First-principles data

PbZn4S2Se3 [R3m] by HISS → calculated bandgap energy 1.4 eV